First-principles data

Crystal	Theory	Minimum bond length from adsorbed-species tantalum to surface silicon [Å]	Minimum bond length from adsorbed-species carbon to surface silicon [Å]	Minimum bond length from adsorbed-species nitrogen to surface tantalum [Å]	Minimum bond length from adsorbed-species nitrogen to surface silicon [Å]	r(Ta–C) within the adsorbate [Å]	Maximum Ta-N bond length within the adsorbate [Å]
Ta(CH3NCH2)(N(CH3)2)4 adsorbed on Si-terminated TaSi2(10-12)	rev-vdW-DF2	3.28	1.93	2.39	1.91	2.59	2.45